| formula | symmetry | system | functional | result |
|---|---|---|---|---|
| MgPbO2 | P4mm | - | MACE-MPA-0+D3(BJ) (machine-learned potential) | heat of formation -1.8 eV atom⁻¹ |
| InGaAsSb | #25 | -1.2% biaxial strain in the (001) plane | PET-MAD-S 1.6 (machine-learned potential) | lowest optical phonon frequency at Γ (imaginary shown as negative) 56.38 cm⁻¹ |
| MgPtTiO4 | Imma | -1% uniaxial strain along [001] | DFT (PBEsol) | maximum distance from Mg to its first-shell neighbors 2.054 Å; avg. transverse strain εT 0.343 % |
| BaCaC2O6 | #166 | - | MACE-MPA-0 (machine-learned potential) | heat of formation -2.4 eV atom⁻¹ |
| CoPO4 | #152 | - | DFT (r2SCAN) | net magnetization 0.7 μB per atom |
| Ba3HfTi2O9 | #25 | +1.6% biaxial strain in the (001) plane | DFT (r2SCAN) | me* 0.92 m0 |
| La2AgCuSi2 | #187 | - | PET-OMat-S (machine-learned potential) | atomic volume 23 Å^3/atom |
| Ni3Cu3Sn2 | #6 | at 2.5 GPa | DFT (PBEsol) | a 4.577 Å; b-axis lattice constant 4.235 Å; unit-cell parameter c 5.298 Å; theoretical density 9.768 g cm⁻³; ⟨dNN⟩ 2.550 Å; distance from tin to the closest atom in its first coordination shell 2.606 Å |